crystal	space group	system	theory	remark	result
(0 1 0)-oriented K₂MgH₃F surface	Immm, #71	10.1 Å thick	HISS	-	CBM depth below vacuum 0.81 eV
Cs2NbBr2I4	C2/m	(110) surface, 13.6 Å film	DFT-PBEsol	-	calculated E_gap 0.00 eV
In3Ga2Al3P8	Cm	-	DFT (r2SCAN)	-	a 26.07 angstrom; lattice constant b 3.976 angstrom; unit cell dimension c 6.908 angstrom
potassium sodium indium phosphide (K₂NaInP₂)	C2/c, #15	C_{P} defect, 1 of 8 replaced	DFT-PBEsol	-	substitution energy 4.58 eV
yttrium selenide (Y₃Se₂)	R3̄m, #166	(112̄0)-oriented surface, 3.9 Å thick	DFT (r2SCAN)	-	surface energy σ 1.01 J m⁻²
Pb₇S₃SeTe₃	Cm, #8	neutral Pb_{S} defect (site 3 of 3), periodic cell with 42 atoms	DFT (LDA)	doubtful: the moment doesn't fit the electron count, so bands are partly filled on this k-mesh	calculated gap between the highest occupied and lowest unoccupied levels 0.000 eV
WP2	C2/m	neutral P-on-W antisite, 36-atom cell, P-rich	DFT-PBEsol	-	energy of formation 1.77 eV
manganese cobalt iridium silicide (Mn₃Co₂IrSi₆)	C2/m, #12	-	DFT-PBEsol	-	polycrystalline longitudinal sound velocity 6.847 km s⁻¹; shear sound speed (polycrystalline) 3.525 km s⁻¹; Θ_D (elastic) 529.8 K
Cu₂CdGeS₂Te₂	C2, #5	Bi_{Cd} defect, 1 of 4 replaced	DFT (r2SCAN)	-	a 12.44 angstrom; lattice constant b 5.801 angstrom; unit cell dimension c 5.952 angstrom; average of the 4 shortest interatomic distances from the doping site 2.884 angstrom; relative change in volume per atom 1.566 %
alpha-silicon nitride	-	Mn_{Si} defect (site 1 of 2), 1 of 24 replaced	DFT (r2SCAN)	-	net spin magnetic moment per cell 3 μ_B; maximum site-projected spin moment 2.522 μ_B
(0 1 0)-oriented intermetallic ZrPt₄Pd surface	Cmcm, #63	11.9 Å thick	PET-OMAD-S (machine-learned potential)	-	surface energy σ 2.29 J m⁻²
CuGa₂PS₂	I4̄m2, #119	-	hybrid DFT (HSE06)	-	a 3.791 angstrom; unit cell dimension c 16.25 angstrom; D_calc 4.239 g/cm3; mean nearest-neighbour distance 2.326 angstrom; average nearest-neighbor distance around S (CN = 4) 2.323 angstrom
(112̄0)-oriented ordered Cd₀.₇₅Zn₀.₂₅S₀.₇₅Te₀.₂₅ surface	P3m1, #156	4.1 Å thick	PET-OMAD-S+D3(BJ) (machine-learned potential)	-	surface energy σ 0.44 J m⁻²
(1 1 0)-oriented Cu₂SnSSe₂ surface	Cmc2₁, #36	5.9 Å thick	HISS	doubtful: it includes the strain energy of another functional's geometry	surface energy σ 0.41 J m⁻²
intermetallic CoPd	-	slab cut parallel to the (101̄0) plane, film thickness ~9 Å, {211}-oriented with respect to the parent cubic axes, Pt in place of the outermost Pd	DFT (r2SCAN)	-	WF 4.94 eV
intermetallic LaIr₂PdAl₄	R3̄m, #166	Cd_{Al} defect (13-fold site), 1 of 16 replaced	SOGGA	-	density of states within about 0.4 eV of the Fermi energy 0.422 states/eV per atom
Ba₈Sb₅Te	I4̄, #82	neutral V_{Sb} defect (site 2 of 2), relative to the pure elements, supercell of 28 atoms	PET-OMAD-S (machine-learned potential)	-	energy of formation 1.34 eV
hafnium silicide (Hf₃Si₂)	P4/mbm, #127	In_{Si} defect, 1 of 12 replaced	DFT-PBEsol	-	density of states within about 0.4 eV of the Fermi energy 0.656 states/eV per atom
zirconium tantalum aluminum carbide (Zr₃Ta₂AlC₂)	P3m1, #156	(112̄0)-oriented surface, 4.7 Å thick	MGGAC	-	density of states within about 0.2 eV of the Fermi energy 0.755 states/eV per atom
(0001)-oriented intermetallic Rh₂Pt surface	P3̄m1, #164	19.9 Å thick	DFT-PBEsol	-	surface energy σ 2.66 J m⁻²
Ga6PAs2Sb3	Cm	-	hybrid DFT (HSE06)	-	a 13.76 angstrom; lattice constant b 4.151 angstrom; unit cell dimension c 11.73 angstrom; D_calc 5.285 g/cm3; mean nearest-neighbour distance 2.475 angstrom; angle between the a and c axes of the conventional cell 115.2 °
(1 1 0)-oriented β-barium hexafluorozirconate surface	-	15.8 Å thick	hybrid DFT (HSE06)	-	mean nearest-neighbour distance 2.137 angstrom; film thickness t from the outermost nuclear positions 15.09 angstrom; separation of the closest pair of atoms 2.009 angstrom
Sc₈Si₃Te₄Se	R3̄m, #166	Mo_{Sc} defect (next to 3 Si and 3 Te), 1 of 16 replaced	hybrid DFT (HSE06)	-	substitution energy 3.19 eV
Ga₂SiSe	I4̄2d, #122	-	hybrid DFT (HSE06)	-	volume per atom 23.2 Å^3/atom